Computed values

crystal & space group & case & theory & remark & result \\
\hline
O$_{2}$Zr & P4$_{2}$/nmc & point defect Ni$_{\mathrm{i}}$ & DFT-r2SCAN & - & Bader charge of the Ni atom (defect charge +3) 1.31 e; Bader charge of the Ni atom (defect charge +2) 1.16 e; Bader charge of the Ni atom (defect charge +1) 0.76 e; Bader charge of the Ni atom (defect charge 0) 0.41 e \\
NiCl2(10-14) & - & top Ni atom (originally bonded to 5 Cl) carrying 1 CF3COO (the surface has 1 Cl fewer), 1.44 nm² cell & r2SCAN+rVV10 & - & Bader charge of the Ni atom 1.18 e; total Bader charge of the ligands -0.70 e; outward displacement of the Ni atom 0.09 Å; length of the Ni atom's shortest bond to the surface 2.33 Å; number of the Ni atom's remaining bonds to the surface 4 \\
tetragonal HfO$_{2}$ & - & point defect Ni$_{\mathrm{i}}$ & DFT-r2SCAN & - & Bader charge of the Ni atom (defect charge +3) 1.32 e; Bader charge of the Ni atom (defect charge +2) 1.16 e; Bader charge of the Ni atom (defect charge +1) 0.72 e; Bader charge of the Ni atom (defect charge 0) 0.34 e; Bader charge of the Ni atom (defect charge -2) -0.37 e \\
bare NiO(100) & - & top Ni atom (originally bonded to 5 O) carrying 1 hfac (the surface has 1 H on its O atoms), 1.38 nm² cell & r2SCAN+rVV10 & - & Bader charge of the Ni atom 1.29 e; total Bader charge of the ligands -0.86 e; outward displacement of the Ni atom 0.08 Å; length of the Ni atom's shortest bond to the surface 2.03 Å; number of the Ni atom's remaining bonds to the surface 5 \\
2H-Se$_{2}$W & - & point defect Ni$_{\mathrm{W}}$ & r2SCAN+rVV10 & this charge state isn't settled & Bader charge of the Ni atom (defect charge 0) 0.38 e; Bader charge of the Ni atom (defect charge -2) 0.36 e \\
AsIn & - & point defect Ni$_{\mathrm{In}}$ & r2SCAN+rVV10 & this charge state isn't settled & Bader charge of the Ni atom (defect charge 0) 0.39 e \\
AlSb & F-43m & interstitial Ni & r2SCAN+rVV10 & - & Bader charge of the Ni atom (defect charge +1) -0.36 e; Bader charge of the Ni atom (defect charge 0) -0.54 e; Bader charge of the Ni atom (defect charge -2) -1.59 e \\
Al$_{7}$N$_{8}$Sc & Cm & point defect Ni$_{\mathrm{Al}}$, atomically ordered alloy, substitution at the 2a Wyckoff site, 4 neighbouring N atoms, average site–N distance 1.91 Å & DFT-r2SCAN & - & Bader charge of the Ni atom (defect charge 0) 1.18 e; Bader charge of the Ni atom (defect charge -1) 1.01 e; Bader charge of the Ni atom (defect charge -2) 0.57 e; Bader charge of the Ni atom (defect charge -3) -0.01 e \\
Al$_{7}$InN$_{8}$ & Cm & point defect Ni$_{\mathrm{Al}}$, atomically ordered alloy, substitution at the 2a Wyckoff site, 4 neighbouring N atoms, average site–N distance 1.91 Å & DFT-r2SCAN & - & Bader charge of the Ni atom (defect charge +2) 1.20 e; Bader charge of the Ni atom (defect charge +1) 1.19 e; Bader charge of the Ni atom (defect charge 0) 1.18 e; Bader charge of the Ni atom (defect charge -1) 1.01 e; Bader charge of the Ni atom (defect charge -2) 0.52 e \\
zinc blende AlP & F-43m & point defect Ni$_{\mathrm{i}}$ & DFT-r2SCAN & - & Bader charge of the Ni atom (defect charge +2) 0.37 e; Bader charge of the Ni atom (defect charge +1) 0.19 e; Bader charge of the Ni atom (defect charge 0) -0.06 e \\